First-principles data

O-vacancy defect close to the Al2O3 (amorphous)/SnO(001) heterointerface, 0.8 Å from interface 2 in a-Al2O3, coordinated by 2 Al; HISS (remark: one site in one model; one charge is only metastable; the same calculation in HSE06 missed its lab check); trap energy E_T − E_V for the +1/0 transition, with respect to the SnO valence band: -0.24 eV